When V2CdO6 (Amm2) is calculated with DFT (PBEsol), the calculated band gap is 1.60 eV.
When PdSeI2 (P-1) is calculated with DFT (PBEsol), the lowest optical phonon at the zone centre (negative if imaginary) is 46.95 cm⁻¹.
When Na2CN2 (C2/m) is calculated with DFT (r2SCAN), the volume is 12.8 Å³/atom.
When Bi_Si (next to 1 Ge and 3 Si) in SiGe (P2_1/m) (1/16 substitution) is calculated with DFT (r2SCAN), the lattice constant a is 5.585 Å, the lattice constant b is 3.963 Å, the lattice constant c is 7.894 Å, the mean distance from the doped site to its 4 nearest neighbours is 2.670 Å and the change in volume per atom is 2.374 %.
We ran hybrid DFT (HSE06) on Si_Al in Al3NiTa2 (R-3m) (1/12 substitution) and found that its density of states within about 0.4 eV of the Fermi level is 0.339 states/eV per atom.
We ran DFT (PBEsol) on GaAuBa(001) (P2_13) (6.9-Å-thick slab) and found that its surface energy is 0.78 J/m2.
When Ir3Ti3SiGe2 (P-62m) is calculated with DFT (r2SCAN), the density is 11.05 g/cm³, the mean distance to the nearest neighbour is 2.538 Å, the lattice constant a is 6.407 Å, the lattice constant c is 3.778 Å, the mean distance from Ge to its 9 nearest neighbours is 2.616 Å and the mean distance from Si to its 9 nearest neighbours is 2.538 Å.
When HfSc5N6 (C2/m) is calculated with r2SCAN+SOC, the density of states within about 0.4 eV of the Fermi level is 0.122 states/eV per atom.
When neutral V_S (next to 3 Cd and 1 Zn) in Zn2Cd4S3Te3 (P1) (24-site supercell, all Δμ = 0 relative to the elemental phases) is calculated with DFT (LDA) (remark: doubtful: it includes the strain energy of another functional's geometry), the formation energy is 3.24 eV.
When the (010) surface of SrLaCuSe3 (P21/m) (6.2 Å film) is calculated with r2SCAN+SOC (remark: doubtful: it includes the strain energy of another functional's geometry), the surface energy is 0.79 J/m2.
We ran r2SCAN+SOC on Ta3Mo5 (Im-3m) and found that its density of states within about 0.4 eV of the Fermi level is 0.554 states/eV per atom.
When Se_O in ScGeO (P4/nmm) (1/8 substitution) is calculated with DFT (r2SCAN), the lattice constant a is 3.811 Å, the lattice constant c is 6.912 Å, the mean distance from the doped site to its 4 nearest neighbours is 2.432 Å and the change in volume per atom is 7.043 %.